DFT results

With DFT-r2SCAN, we obtain for an O atom (bonded to 2 In and 1 Ga at 1.86 to 2.14 Å) in a-InGaZnO4 (low density, 4.75 g/cc) (sample 1, generated by quenching, no defect introduced) (remark: such values missed their lab check; a learned potential made the glass) a quadrupole coupling C_Q of ¹⁷O of 5.03 MHz and a field-gradient asymmetry η of 0.53.